Computed values

Cu2ZnSiTe2S2 (space group C2) was studied in hybrid DFT (HSE06), where its computed bandgap energy equals 1.8 eV. Within DFT (r2SCAN), AgPd2Se4 (space group Fd-3m) is found to have an ε″ (interband, 3 eV) of 11 and an ε″ (interband, 5 eV) of 3.7. Li6CrCl8 (space group I4/mmm) was studied in r2SCAN+U, where its computed E_g^dir equals 1.35 eV. Within r2SCAN+rVV10, CsPu2Cl7 (space group Cmmm) is found to have a minimum plutonium–chlorine bond distance d_min of 2.71 Å and a minimum cesium–chlorine bond distance d_min of 3.70 Å.